{"compound": "transition state of the gas-phase silylation Ru(C2H5)Cp(CO)2 + SiH4 → Ru(SiH3)Cp(CO)2 + C2H6", "system": "singlet-state reaction", "method": "ωB97X-D3(BJ)", "d(H–C) of the forming bond [angstrom]": 1.87, "Mayer bond order of the forming H-C bond": 0.14}
{"compound": "Al2 Pt1", "space_group": "Fm3̄m, No. 225", "system": "0.2 at% Al above stoichiometry", "method": "RPBE + dilute-defect thermodynamics", "remark": "the same calculation in r2SCAN missed its lab check on diffusion in compounds", "apparent activation energy for diffusion by the Al vacancy mechanism at 300 °C, including vacancy formation and migration [eV]": 3.09, "Q_eff for diffusion via divacancies at 300 °C, E_f + Em [eV]": 3.81, "apparent activation energy for interstitial-mediated diffusion at 300 °C, Al interstitial, formation plus migration [eV]": 1.35, "apparent activation energy for interstitial-mediated diffusion at 300 °C, Pt interstitial, formation plus migration [eV]": 3.71}
{"compound": "the reaction SiClN(C(CH3)(NCH3))(CH3)* → Me-amd* + SiCl* on Si-terminated CoSi2(111)", "system": "Me-amd: N,N'-dimethylacetamidinate", "method": "r2SCAN+rVV10//rev-vdW-DF2", "remark": "the same calculation in rev-vdW-DF2 missed its lab check", "reaction barrier measured from the adsorbed reactant [eV]": 1.22}
{"compound": "Si-Si scission by F⁻(aq) (Si model cluster: SiH₂(SiH₃)-SiH₃)", "system": "1 further explicit water, etchant at 1 mol/L, associative path", "method": "LC-ωPBE-D3(BJ)/SMD//B3LYP-D4", "remark": "this method missed its lab check; no saddle was found, so a constrained structure stands in for it; with so few waters the separated reactants lie too high, so the etchant seems too reactive", "ΔG(TS3, Si–O formation) vs. separated reactants at 25 °C [kJ mol⁻¹]": 83.5}
{"compound": "C monomer on bare TaC(100)", "method": "transition-state theory on r2SCAN+rVV10", "remark": "this method missed its lab check on barriers", "per-path rate constant for hopping in the lowest-barrier direction at 25 °C [s⁻¹]": 0.076, "per-path rate constant for hopping in the lowest-barrier direction at 100 °C [s⁻¹]": 49, "per-path rate constant for hopping in the lowest-barrier direction at 250 °C [s⁻¹]": 79000, "per-path rate constant for hopping in the lowest-barrier direction at 400 °C [s⁻¹]": 4.8e+06}
{"compound": "Pt_Si defect 0.6 Å beneath the Co/Si-terminated (100) surface of CoSi", "method": "rev-vdW-DF2", "remark": "this method missed its lab check on pure metals; the clean slab may be magnetic", "E_f(Pt_Si) with respect to solid Pt and Si [eV]": 1.52}
{"compound": "Ru(0001), with a full layer of H in fcc hollows", "system": "reaction SiMe3(NMe2) → C5H14NSi* + H* (by C-H scission; SiMe3(NMe2) = (dimethylamino)trimethylsilane), 1.01 nm² cell, gas at 10 Pa", "method": "transition-state theory on r2SCAN+rVV10", "remark": "this method missed its lab check on sticking probabilities; a structure isn't fully relaxed; another reaction may be faster; the saddle may be that of another motion", "activation energy for reaction out of the adsorbed state from the Arrhenius equation at 250 °C [eV]": 1.30, "log10(A / s⁻¹) for the reaction from the adsorbed state at 250 °C": 12.1, "base-10 logarithm of the unimolecular rate constant from the adsorbed state in s⁻¹ at 250 °C": -0.4, "log10 of the reverse rate constant in s⁻¹ at 250 °C": 10.0, "base-10 logarithm of the reactive sticking coefficient, 250 °C": -11.4}
{"compound": "Mo(110) (clean surface)", "system": "reaction Ru(tmm)(CO)3 → C7H5O3Ru* + H* (by C-H scission; Ru(tmm)(CO)3 = tricarbonyl(trimethylenemethane)ruthenium) at a full inhibitor layer of trimethoxy(propyl)silane (bound by Si(nPr)(OMe)3 → SiC5H13O2* + CH2O* + ½ H2; 2.0 per nm²), lateral cell area: 1.54 nm²", "method": "optB88-vdW//r2SCAN+rVV10", "remark": "not checked against measurements", "reaction energy with the products still adsorbed, referenced to the separated reactants [eV]": -0.32}
{"compound": "amorphous InGaZnO₄ containing an H_i defect", "system": "realization no. 5 of the 168-atom cell", "method": "HSE06", "remark": "a learned potential made the glass; not checked against measurements; the RPA puts such levels lower in energy", "depth of the (+1/-1) level below the conduction band edge with each charge state at its most stable site and only the hydride counted at -1 [eV]": -0.72, "depth of the thermodynamic transition level ε(+1/-1) below the CBM, using the most stable site for each charge [eV]": -0.25}
{"compound": "(0001) surface of β-Si₃N₄ covered by 6.0 NH₂ and 6.0 NH per nm²", "system": "reaction N-H* + Si(nPr)Cl3 → N-Si(nPr)Cl2* + HCl (first ligand exchange), 1.50 nm² slab cell", "method": "ωB97M-V//r2SCAN+rVV10", "remark": "r2SCAN+rVV10 missed its lab check on barriers", "activation energy from the adsorbed state [eV]": 0.55, "transition-state energy relative to the separated reactants [eV]": -0.04}
{"compound": "wurtzite GaN", "space_group": "P63mc", "system": "Ge on Ga's site next to a vacancy of Ga, charge 0, spin 1, about C1 symmetry, nucleus: Ge with 4 N at 1.79 to 1.91 Å, part of the defect, 5.12 Å from the atom with the most spin", "method": "r2SCAN on HSE06 geometries", "remark": "the isotropic part lacks core polarization", "isotropic ⁷³Ge hyperfine constant [MHz]": 0.21, "⁷³Ge dipolar hyperfine constant T (A∥ = a_iso + 2T) [MHz]": -0.02}
{"compound": "AlH₂F(a) → AlH₂(a) + F(a) on IrAl(110)-Al/Ir", "method": "rev-vdW-DF2", "remark": "this method missed its lab check; the saddle has no imaginary mode on a rigid slab", "transition-state energy referenced to the vapour-phase reactant [eV]": -2.02}
{"compound": "zinc-blende GaAs", "space_group": "F4̄3m, No. 216", "system": "H_As center, charge state +2, off-center H, free-carrier scattering neglected, defect concentration 1×10²⁰ cm⁻³", "method": "r2SCAN + T-matrix and Boltzmann transport", "remark": "this method missed its lab check on dopants that give free carriers; rough, as an atom is too loosely held to be harmonic", "lattice thermal conductivity at 300 K with defect scattering from the mass difference only [W/mK]": 34.8}
{"compound": "gaseous ZnMe(StBu)", "system": "name: (tert-butanethiolato)(methyl)zinc", "method": "ωB97M-V without VV10//ωB97X-D3(BJ)", "remark": "not checked against measurements", "mean static electronic polarizability ⟨α⟩ [Å³]": 16.6}
{"compound": "dried a-SiO₂ substrate with strained Si exposed at the surface and free OH at 1.4 groups/nm²", "system": "reaction O-H* + PH3 → O-PH2* + H2, 10 Pa gas pressure, 1.45 nm² cell", "method": "transition-state theory on ωB97M-V//r2SCAN+rVV10", "remark": "r2SCAN+rVV10 missed its lab check on sticking probabilities; one patch of a glass that a learned potential made; other bonds change too; the slab has a lower form; with estimated vibrations", "log10 of the net rate per site in s⁻¹ at 150 °C, ignoring competing reactions": -33.0, "log10 of the net rate per site in s⁻¹ at 250 °C, ignoring competing reactions": -26.7, "log10 of the net rate per site in s⁻¹ at 350 °C, ignoring competing reactions": -22.4, "log10 of the net rate per site in s⁻¹ at 450 °C, ignoring competing reactions": -19.2}
{"compound": "amorphous In-Ga-Zn oxide (In:Ga:Zn = 3:1:1)", "system": "In atom (bonded to 5 O; to 6 O without the defect; 3.78 Å from the defect) at an O vacancy holding one H (charge +1; as H on metal; the missing O was bonded to 3 In and 1 Ga; nearest metals Ga at 1.7 Å, In at 2.3 Å, In at 2.6 Å, In at 2.7 Å and In at 3.3 Å)", "method": "LAK on r2SCAN geometries", "remark": "such values missed their lab check, which had only other elements; a learned potential made the glass", "C_Q (e²qQ/h) of ¹¹⁵In [MHz]": 222}
{"compound": "monoclinic HfO₂", "space_group": "P2₁/c, No. 14", "system": "C_O-In_Hf, charge +3, at a 3-fold site of O, C1 symmetry, local vibrational mode: the highest of 3", "method": "r2SCAN", "remark": "its lab check passed, but had no case like this; the structure may be metastable in r2SCAN", "harmonic vibrational frequency shift on substituting ¹³C for the defect's ¹²C [cm-1]": -29.1, "change in harmonic vibrational frequency on ¹⁸O labelling of one ¹⁶O lying 1.40 Å from the C of the defect [cm-1]": -9.3}
{"compound": "Bi in place of Hf at the 180° domain wall on (010) in polar orthorhombic (Pca21) Hf0.5Zr0.5O2", "system": "with the tetragonal pattern reversed and the polar layers in register, which is locally Pbca, cations ordered in planes that alternate along c, charge -1, defect at (0, 0, 0) of the non-polar parent's cell, one defect per 53 Å² of wall", "method": "r2SCAN+rVV10", "remark": "not checked against measurements; uncorrected for its images' field, which can attract the wall", "binding energy between defect and domain wall, Eb > 0 for attraction [eV]": 0.070, "absolute value of the defect energy difference between the two domains [eV]": 0.000}
{"compound": "4H-SiC", "space_group": "P6₃mc, No. 186", "system": "Siᵢ center, global-minimum configuration found for each charge state", "method": "DD-r2SCAN", "remark": "not checked against measurements", "lowest principal value of the elastic dipole tensor for q = +2, EF = E_VBM (positive = expansive) [eV]": 16.0, "middle of the three eigenvalues of the elastic dipole P, charge state q = +2, Fermi level pinned at the VBM, P > 0 for expansion [eV]": 16.0, "maximum eigenvalue of the elastic dipole tensor Pij for q = +2 and EF = E_VBM (positive = expansive) [eV]": 18.3}
{"compound": "gas-phase dissociation Co(MeCp)(CO)⁺ → Co(MeCp)⁺ + CO", "method": "ωB97M-V//ωB97X-D3(BJ)", "remark": "not checked against measurements; a ground state's spin is unsure", "energy of dissociation at 0 K [eV]": 1.31}
{"compound": "amorphous GaZnO_x (Ga/Zn = 1/2)", "system": "Zn atom (bonded to 3 O; to 4 O without the defect; 2.80 Å from the defect) at an O vacancy holding two H (charge +2; as one H on metal and a hydroxyl; the missing O was bonded to 1 Ga and 3 Zn; nearest metals Ga at 1.9 Å, Zn at 1.9 Å, Zn at 2.1 Å, Zn at 2.8 Å and Zn at 3.3 Å)", "method": "r2SCAN", "remark": "not checked against measurements; a learned potential made the glass; without the cell's charged background, about 0.2 eV higher per unit of positive charge; with the core hole its sign may differ", "Zn 1s BE shift (initial state only) vs. mean Zn BE of the defect-free film [eV]": 0.87, "Zn 1s binding energy shift in the initial-state approximation, relative to the same atom without the defect [eV]": 0.60}
{"compound": "cristobalite-like GeSe2", "space_group": "I-42d", "system": "interstitial B", "method": "HSE06", "remark": "a lower state may be missing; this method missed its lab check", "lower limit of the stable charge states [e]": -1}
{"compound": "unsupported w-ZnO(112̄0) film (P6_3mc, 10 cation layers)", "system": "1 HCl(ads) per side per cell, cell area 29 Å²", "method": "r2SCAN+rVV10", "remark": "not checked against measurements", "tensile surface stress along the 5.20 Å in-plane lattice vector (compression negative) [N/m]": -0.39, "transverse surface stress (90° to the 5.20 Å cell axis, tensile > 0) [N/m]": -0.55, "abs. shear surface stress (along the 5.20 Å cell axis) [N/m]": 0.01}
{"compound": "a-In–Ga–Zn–O with cation ratio In:Ga:Zn = 4:2:3", "system": "O atom (bonded to 3 In and 1 Zn; 3.18 Å from the defect) at an O vacancy (charge 0; the missing O was bonded to 1 In and 2 Ga; nearest metals Ga at 1.5 Å, In at 1.7 Å, Ga at 2.9 Å, In at 3.0 Å and Zn at 3.2 Å)", "method": "LAK on r2SCAN geometries", "remark": "such values missed their lab check; a learned potential made the glass", "¹⁷O quadrupolar coupling constant C_Q [MHz]": -2.34}